clean a-InGaZnO4, etch step HF(g) → F (on 1 Ga) + H (on 1 O) (HF splitting its H-F bond, starting over Ga and O), 1.16 nm² cell | RPBE//r2SCAN+rVV10 (remark: not checked against measurements; one patch of a glass that a learned potential made; other bonds change too) | energy change for the same dissociation on going from isolated reactants to the most stable product identified (whose bonding need not match the equation) -0.81 eV
fluorinated anatase TiO2(001), with 4.7 terminal F per nm², etch step HF(g) → F (on 1 Ti) + H (on 1 O) (HF splitting its H-F bond, starting over Ti and O), 1.28 nm² cell | ωB97M-V//r2SCAN+rVV10 (remark: not checked against measurements; other bonds change too) | energy change for the same dissociation on going from isolated reactants to the most stable product identified (whose bonding need not match the equation) -1.00 eV
GaN(0001), with three Cl for every four top Ga atoms, etch step *GaCl2 + HF(g) → *GaCl2-F + H (on 1 N) (HF splitting its H-F bond), 1.05 nm² cell | r2SCAN+rVV10 (remark: not checked against measurements; other bonds change too; the polar slab has an unscreened field) | energy change for the same dissociation on going from isolated reactants to the most stable product identified (whose bonding need not match the equation) 0.31 eV
clean In0.5Ga0.5As(110) surface, etch step *InCl2 + Cl2(g) → *InCl2-Cl + Cl (on 1 As and 1 In) (Cl2 splitting its Cl-Cl bond; once the site has reacted with 2 Cl2), 1.46 nm² cell | HSE06-D3(BJ)//r2SCAN+rVV10 (remark: not checked against measurements; the alloy is an ordered stand-in) | energy change for the same dissociation on going from isolated reactants to the most stable product identified (whose bonding need not match the equation) -2.70 eV
clean NiO(100) surface, etch step HF(g) → HF (on 1 Ni) (HF splitting its H-F bond, starting over Ni and O), 1.38 nm² cell | ωB97M-V//r2SCAN+rVV10 (remark: not checked against measurements; no Hubbard U) | energy change for the same dissociation on going from isolated reactants to the most stable product identified (whose bonding need not match the equation) -0.64 eV